First-principles data

Within r2SCAN meta-GGA, orthorhombic YFeSi in Pnma, No. 62 is found to have a formation enthalpy of -0.52 eV per atom.
The (11-20) surface of Nb4CN3 in P-6m2 was studied in r2SCAN meta-GGA, where its specific surface energy equals 2.83 J m⁻².
Within revTPSS, Al16GeSb15 in I-43m is found to have an atomic volume of 29.5 Å³/atom.
Ba2GaGeN in P21/m was studied in HSE06 hybrid DFT, where its theoretical energy band gap equals 0.38 eV.
Within r2SCAN meta-GGA, TaCo3 in P63/mmc is found to have a ρ of 12.54 g/cc, an energy above the lowest-energy combination of other phases of 20 meV/atom, a cohesive energy of 5.62 eV per atom and a DOS at EF of 0.78 per eV per atom. In experiments on TaCo3 (α, Cu3Au type, Pm-3m), the density is 12.25 g/cm³ (X-ray density, metastable phase, X-ray diffraction).
Within r2SCAN meta-GGA, cubic Fe11B3(100) in Fm-3m, No. 225 is found to have a specific surface energy of 2.56 J m⁻².
Within r2SCAN meta-GGA, monoclinic Sc4Zr2Cu8Be12Zn3 in C2/m, No. 12 is found to have a modulus of elasticity in shear of 90 GPa and a modulus of elasticity of 216 GPa.
tetragonal Sc7Ta2N7 in P4/nmm, No. 129 was studied in r2SCAN meta-GGA, where its magnetic moment per atom equals 0.00 μB per atom.
orthorhombic Co2Se3 in Pbcn, No. 60 was studied in optB88-vdW, where its magnetic moment per atom equals 0.00 μB per atom.
orthorhombic CdAl4As2Se4 in C222, No. 21 was studied in r²SCAN+rVV10, where its ρ equals 4.23 g/cc, its energy above the lowest-energy combination of other phases equals 19 meV/atom and its cohesive energy equals 3.83 eV per atom.
monoclinic Li4ZnTeO6(10-1) in C2, No. 5 was studied in r2SCAN meta-GGA, where its specific surface energy equals 1.02 J m⁻².
monoclinic Cd6(OH)S5Cl(001) in P21/m, No. 11 was studied in HSE06, as a correction to r²SCAN+rVV10, where its ionization potential from the HSE06 hybrid functional equals 7.61 eV and its HSE06 electron affinity of the most stable surface equals 5.28 eV.
Within r2SCAN meta-GGA, monoclinic Se8O15 in C2, No. 5 is found to have a ρ of 4.01 g/cc, an energy above the lowest-energy combination of other phases of 42 meV/atom and a cohesive energy of 3.38 eV per atom.
The (0001) surface of PdTe2 in P-3m1 (slab: large) was studied in r2SCAN meta-GGA, where its energy of oxygen adsorption with the regularized-restored SCAN (r²SCAN) functional equals 1.94 eV, its E_ads of OOH (r2SCAN) equals 4.36 eV and its difference in adsorption energy (O minus OOH) at the r2SCAN level equals -2.41 eV.
Within HSE06 hybrid DFT, triclinic ZnVO3 in P-1, No. 2 is found to have a magnetic moment per atom of 0.20 μB per atom.
BaCa3La6Sc4Mg6Ge10H6 in P4mm was studied in r2SCAN meta-GGA, where its atomic volume equals 21.6 Å³/atom.